ordered YSb0.2P0.8 [#166] by PBEsol with spin–orbit coupling -> highest phonon energy 39 meV
ordered Ga0.75Al0.25N [#8], conduction-band electrons by PBEsol on HSE06 bands -> highest phonon energy 99 meV
L12 TmTl3 by r2SCAN -> highest phonon energy 14 meV
SrCu2Si2 [#139] by r2SCAN -> highest phonon energy 41 meV
LaPdP [P63/mmc] by r2SCAN -> highest phonon energy 40 meV
SrPdIn2 [#63] by r2SCAN -> highest phonon energy 20 meV
MgAg2In [#225] by r2SCAN -> highest phonon energy 27 meV
Y2B3C2 [#65] by r2SCAN -> highest phonon energy 200 meV
YAlGe [#63] by r2SCAN -> highest phonon energy 38 meV
Ca5Pd2 [C2/c] by r2SCAN -> highest phonon energy 26 meV
ScNiSi3 [#65] by r2SCAN -> highest phonon energy 62 meV
ThRh2B2C [I4/mmm] by PBEsol with spin–orbit coupling -> highest phonon energy 160 meV